First-principles data

Cs3Ga2(AsO4)3 (Cm, No. 8) by r2SCAN -> theoretical density 4.18 g/cc, energy relative to competing phases -6 meV atom⁻¹, cohesive energy of the solid 4.32 eV per atom
SnGeTeSe (R3m, No. 160) by r2SCAN+rVV10 -> theoretical density 6.01 g/cc, energy relative to competing phases 46 meV atom⁻¹, cohesive energy of the solid 3.41 eV per atom
Cs2Sc(HPO3)2Cl (P-3m1, No. 164) by HSE06, on the structure from r2SCAN -> electronic contribution to the relative permittivity at the HSE06 level 2.56
Sn5TeS4 (Cc, No. 9), temperature: 600, bands: hse06, carriers: holes, doping: 19 by phonons at Γ and the response to a field (r2SCAN) -> εs (AMSET input) 23.5, effective polar-optical-phonon (POP) energy 26 meV
LuBO3 (Cmcm, No. 63) by PBE0 -> computed electronic band gap 6.21 eV
YCo4Sn3Sb9 (R3, No. 146), temperature: 300 by r2SCAN+rVV10 -> κL,c(300 K) from DFT (r2SCAN) + phonon BTE 0.81 W/m-K
MnSi(BO3)2 (R-3, No. 148) by r2SCAN+U -> highest magnetic moment on any atom 4.35 μ_B, magnetization 0.00 T, E(lowest non-FM order) − E(FM) -1 meV per magnetic atom
Pb2TeI2 (R-3m, No. 166) by r2SCAN+rVV10 -> bulk elastic modulus 20 GPa